Calculations on the (111) S3 Te1 surface (space group Im-3m, no. 229) (t$_{film}$ = 9.6 Å) with PBE yield an electron affinity of 5.3 eV.
Calculations on Sb substituting for Pb in a sheet of PbBr2 (6.25% Sb) with PBE yield an electron affinity of 4.4 eV.
Calculations on the (100) Cd1 S3 Zn2 surface (space group Cmc2$_1$, no. 36) (t$_{film}$ = 11.9 Å) with r2SCAN yield an electron affinity of 3.8 eV.
With revPBE, we obtain for the (100) surface plane of argutite (GeO$_2$) (t$_{film}$ = 6.7 Å) an electron affinity of 6.0 eV.